[r²SCAN+rVV10] LiWO₃(OH)·H₂O in No. 1: net magnetization = 0.00 Bohr magnetons per atom
[DFT (r2SCAN)] SrIn₂Sn₂ in No. 12: net magnetization = 0.00 Bohr magnetons per atom